{"compound": "clean (110) surface of rutile-phase SnO2 following HBr adsorption to a coverage of 3.1 molecules/nm²", "system": "lateral cell area of 1.29 nm²", "method": "HSE06//r2SCAN+rVV10", "remark": "sensitive to the slab's thickness", "valence band edge of the top half of the slab, referenced to the vacuum level [eV]": -7.83, "local LUMO energy in the slab's upper half (vacuum level as zero) [eV]": -5.32}
{"compound": "rearranged form of fluorinated α-Al2O3(1-102), with terminal F and bridging F, after replacing 0.8 O per nm² by 2 F each", "system": "lateral cell area of 1.22 nm²", "method": "HSE06//r2SCAN+rVV10", "remark": "a rebuilt layer, which a real surface needn't reach", "valence band edge of the top half of the slab, referenced to the vacuum level [eV]": -10.12, "local LUMO energy in the slab's upper half (vacuum level as zero) [eV]": -2.88}
{"compound": "diamond(100)-(2×1), with one H on each dimer atom, after replacing 4.0 H per nm² by Cl", "system": "lateral cell area of 1.01 nm²", "method": "HSE06//r2SCAN+rVV10", "remark": "r2SCAN+rVV10 missed its lab check on level shifts", "valence band edge of the top half of the slab, referenced to the vacuum level [eV]": -6.32, "local LUMO energy in the slab's upper half (vacuum level as zero) [eV]": -0.84}
{"compound": "initially bare tetragonal SrTiO3(001), SrO-ended, after replacing 2.5 O per nm² by S", "system": "lateral cell area of 1.21 nm²", "method": "HSE06//r2SCAN+rVV10", "valence band edge of the top half of the slab, referenced to the vacuum level [eV]": -6.01, "local LUMO energy in the slab's upper half (vacuum level as zero) [eV]": -2.93}
{"compound": "4H-SiC(11-20), clean before adsorbing 7.5 Cl nm⁻²", "system": "lateral cell area of 1.07 nm²", "method": "HSE06//r2SCAN+rVV10", "remark": "r2SCAN+rVV10 missed its lab check on level shifts", "valence band edge of the top half of the slab, referenced to the vacuum level [eV]": -7.10, "local LUMO energy in the slab's upper half (vacuum level as zero) [eV]": -4.99}
{"compound": "N-covered Si(100) at 3.4 N atoms/nm², starting from the clean p(2×2) buckled-dimer surface", "system": "lateral cell area of 1.18 nm²", "method": "r2SCAN+rVV10", "remark": "a rebuilt layer, which a real surface needn't reach; this method missed its lab check on level shifts", "valence band edge of the top half of the slab, referenced to the vacuum level [eV]": -5.08, "local LUMO energy in the slab's upper half (vacuum level as zero) [eV]": -4.40}
{"compound": "rearranged amorphous SiO2 surface with free OH at an adsorbed HCl coverage of 1.4 nm⁻²", "system": "lateral cell area of 1.45 nm²", "method": "r2SCAN+rVV10", "remark": "a rebuilt layer, which a real surface needn't reach; one patch of a glass that a learned potential made", "valence band edge of the top half of the slab, referenced to the vacuum level [eV]": -8.24, "local LUMO energy in the slab's upper half (vacuum level as zero) [eV]": -1.84}
{"compound": "hydroxylated monoclinic ZrO2 (001) slab, 7.5 bridging OH per nm², 0.9 OH per nm² replaced by Cl", "system": "lateral cell area of 1.07 nm²", "method": "r2SCAN+rVV10", "valence band edge of the top half of the slab, referenced to the vacuum level [eV]": -7.14, "local LUMO energy in the slab's upper half (vacuum level as zero) [eV]": -3.03}
{"compound": "GaN(0001) with 75% of the surface Ga atoms terminated by NH2 and 25% by NH3, after replacement of 8.6 NH2/nm² with Cl", "system": "lateral cell area of 1.05 nm²", "method": "r2SCAN+rVV10", "remark": "the polar slab has an unscreened field", "valence band edge of the top half of the slab, referenced to the vacuum level [eV]": -6.45, "local LUMO energy in the slab's upper half (vacuum level as zero) [eV]": -3.64}
{"compound": "initially bare Si0.5Ge0.5(100), with buckled dimers (p(2×2)), after adsorbing 8.2 H per nm²", "system": "1.23 nm² cell", "method": "HSE06//r2SCAN+rVV10", "remark": "a rebuilt layer, which a real surface needn't reach; one random arrangement of the alloy; r2SCAN+rVV10 missed its lab check on level shifts", "valence band edge of the top half of the slab, referenced to the vacuum level [eV]": -5.27, "local LUMO energy in the slab's upper half (vacuum level as zero) [eV]": -3.37}
{"compound": "initially bare rutile TiO2(110), after replacing 0.9 O per nm² by S", "system": "lateral cell area of 1.15 nm²", "method": "HSE06//r2SCAN+rVV10", "remark": "sensitive to the slab's thickness", "valence band edge of the top half of the slab, referenced to the vacuum level [eV]": -7.37, "local LUMO energy in the slab's upper half (vacuum level as zero) [eV]": -5.03}
{"compound": "Cl-passivated Ge(111), one Cl per top Ge, with 21.7 nm⁻² O added by adsorption", "system": "lateral cell area of 1.25 nm²", "method": "r2SCAN+rVV10", "remark": "a rebuilt layer, which a real surface needn't reach; this method missed its lab check on level shifts", "valence band edge of the top half of the slab, referenced to the vacuum level [eV]": -6.38, "local LUMO energy in the slab's upper half (vacuum level as zero) [eV]": -4.43}